Calculated properties

## Th₂GeSe (space group R-3m)
r2SCAN+rVV10 results
calculated fundamental gap including spin–orbit effects: 0.00 eV

## CeAgTeSe (space group R-3m)
r2SCAN+rVV10 results
enthalpy of formation: -1.27 eV per atom

## MgPd6In3 (space group P21/m)
r2SCAN meta-GGA results
nearest-neighbour Mg–Pd distance: 2.66 Å
nearest-neighbour Pd–In distance: 2.69 Å
closest Pd–Pd contact distance: 2.80 Å

## TbDy(PO4)2 (space group I-4m2)
r2SCAN meta-GGA results
remark: 4f levels left out
energy above the hull (EAH): 0.0 meV/atom
density ρ: 5.90 g/cm³